Calculated properties

A (11-20)-oriented surface of hexagonal Nb3AsTe3 [P63/m] (top layer Te (out of NbTe2), then Nb) was studied in DFT-r2SCAN, where its E_vac − EF equals 4.7 eV.